First-principles data

We ran HSE on a complex of an Al atom occupying a Hf lattice site and a Ta atom occupying a Hf lattice site in ferroelectric orthorhombic HfO2 (lowest-energy configuration for each charge state) (remark: the supercell may bias an open shell's anisotropy; it may have changed its form; not checked against measurements) and found that its change in defect formation energy at -2% biaxial strain in the (001) plane for charge state -1, with the Fermi level at the VBM is -258 meV.